Within GGA-PBEsol, the point defect P_Se (3-fold site) in monoclinic V2Se3 (P21/m, monoclinic) (substitution level 1/18) is found to have an energy of substitution of 0.79 eV. monoclinic Bi4Sb2Se4Te5 (Cm, monoclinic) was studied in SevenNet-0+D3(BJ) (machine-learned potential), where its polycrystalline shear modulus in the Voigt-Reuss-Hill approximation equals 12.33 GPa, its Hill Young's modulus E_H equals 33.41 GPa and its Hill-averaged Poisson ratio equals 0.355. Within HSE06, monoclinic ordered Cd0.5Zn0.5GeO3 (C2/c, monoclinic) is found to have a theoretical smallest direct gap of 4.102 eV. Within r²SCAN, the point defect Bi_As (site 1 of 2) in rhombohedral Y8SiAs4S3 (R-3m, rhombohedral) (substitution level 1/8) is found to have a N(E) within ~0.4 eV of E_F of 0.232 states/eV per atom. Within HSEsol, a (110) film of MgC2 (about 14 Å thick) is found to have a theoretical smallest direct gap of 3.463 eV. LaIrSn (P-62m) was studied in r²SCAN, where its N(E) within ~0.2 eV of E_F equals 0.622 states/eV per atom. A (110)-oriented surface of tetragonal BaLa3 (P4/mmm, tetragonal) (t_film = 5.2 Å) was studied in HSE06, where its N(E) within ~0.2 eV of E_F equals 1.162 states/eV per atom. orthorhombic Ta3Ir5 (Cmmm, orthorhombic) was studied in HISS, where its N(E) within ~0.4 eV of E_F equals 0.456 states/eV per atom.